First-principles data

monoclinic HfO2 (space group P21/c), interstitial N next to interstitial N by HSE06 hybrid DFT (remark: N_i–N_i(-6) can rearrange into a lower defect; N_i–N_i(-6) is lower with its parts further apart; the host may rearrange around N_i–N_i(-6); N_i–N_i(-6) may not be converged; N_i(-3) can rearrange into a lower defect; the host may rearrange around N_i(-3); N_i can rearrange into a lower defect) => E<sub>b</sub> for (N<sub>i</sub>-N<sub>i</sub>)<sup>6-</sup> formed from N<sub>i</sub><sup>3-</sup> + N<sub>i</sub><sup>3-</sup> (positive if bound) -1.37 eV
alpha-quartz SiO<sub>2</sub>, V<sub>Si</sub>-Li<sub>i</sub> complex by r2SCAN meta-GGA (remark: v_Si(-3) may not be converged) => E<sub>b</sub> for (V<sub>Si</sub>-Li<sub>i</sub>)<sup>2-</sup> formed from V<sub>Si</sub><sup>3-</sup> + Li<sub>i</sub><sup>+</sup> (positive if bound) 5.20 eV
monoclinic ZrO<sub>2</sub>, Ta<sub>Zr</sub>-O<sub>i</sub> complex by r2SCAN meta-GGA (remark: Ta_Zr–O_i(-2) is lower with its parts further apart) => E<sub>b</sub> for (Ta<sub>Zr</sub>-O<sub>i</sub>)<sup>2-</sup> formed from Ta<sub>Zr</sub><sup>0</sup> + O<sub>i</sub><sup>2-</sup> (positive if bound) 0.18 eV
α-Al<sub>2</sub>O<sub>3</sub>, C<sub>Al</sub>-N<sub>O</sub> complex by PBE0 (remark: C_Al–N_O(-4) has rearranged away from the named sites; C_Al–N_O(-4) may not be converged; the host may rearrange around C_Al–N_O(-4); the host may rearrange around C_Al(-3)) => E<sub>b</sub> for (C<sub>Al</sub>-N<sub>O</sub>)<sup>4-</sup> formed from C<sub>Al</sub><sup>3-</sup> + N<sub>O</sub><sup>-</sup> (positive if bound) -0.42 eV